According to DFT (PBE), GeSi2N4 (Pm) has a cell length a of 7.806 Å, a cell length b of 2.987 Å, a c lattice constant of 7.817 Å, a ρ_calc of 3.881 g/cm3, a mean distance to the closest neighbouring atom of 1.764 Å and a lattice angle β of the conventional cell of 119.8 degrees.
According to DFT (r2SCAN), NbHfCN (#160) (+1.5% [1-100] uniaxial strain) has a cell length a of 3.216 Å, a c lattice constant of 15.63 Å, a ρ_calc of 10.68 g/cm3, a mean distance to the closest neighbouring atom of 2.240 Å, a shortest bond length from N to its first coordination sphere of 2.269 Å and a longest N–neighbour distance in the first coordination sphere of 2.308 Å.
At the PBE+D3(BJ) level, ReMoS₄ (#51) (-1.5% [010] uniaxial strain) shows a cell length a of 12.12 Å, a cell length b of 3.063 Å, a c lattice constant of 5.462 Å, a ρ_calc of 6.723 g/cm3, a mean distance to the closest neighbouring atom of 2.388 Å and a shortest bond length from S to its first coordination sphere of 2.377 Å.
At the PBE+D3(BJ) level, SbVS₄ (#194) (non-spin-polarized) shows a cell length a of 3.369 Å, a c lattice constant of 23.26 Å, a ρ_calc of 4.370 g/cm3 and a mean distance to the closest neighbouring atom of 2.503 Å.
At the DFT (PBE) level, Zn3S2Se (P3m1) (+1.2% biaxial strain in the (11-20) plane) shows a cell length a of 3.946 Å, a c lattice constant of 9.722 Å, a ρ_calc of 4.340 g/cm3, a mean distance to the closest neighbouring atom of 2.390 Å, a shortest bond length from Se to its first coordination sphere of 2.449 Å and a longest Se–neighbour distance in the first coordination sphere of 2.501 Å.
At the DFT (PBE) level, InCsOS (#25) (at a pressure of 4.5 GPa) shows a cell length a of 3.536 Å, a cell length b of 3.961 Å, a c lattice constant of 7.218 Å, a ρ_calc of 4.858 g/cm3, a mean distance to the closest neighbouring atom of 2.357 Å and a shortest bond length from Cs to its first coordination sphere of 2.764 Å.
According to r2SCAN+D3(BJ), TaMo2ReS8 (Pmm2) (-1.5% biaxial strain in the (010) plane) has a cell length a of 3.134 Å, a cell length b of 12.43 Å, a c lattice constant of 5.432 Å, a ρ_calc of 6.398 g/cm3, a mean distance to the closest neighbouring atom of 2.391 Å and a shortest bond length from S to its first coordination sphere of 2.384 Å.
At the DFT (PBE) level, Ti₂CaBaO₆ (#99) (under biaxial strain of +1% in the (001) plane) shows a cell length a of 5.588 Å, a c lattice constant of 4.156 Å, a ρ_calc of 4.724 g/cm3, a mean distance to the closest neighbouring atom of 2.033 Å, a shortest bond length from Ca to its first coordination sphere of 2.403 Å and a longest Ca–neighbour distance in the first coordination sphere of 2.403 Å.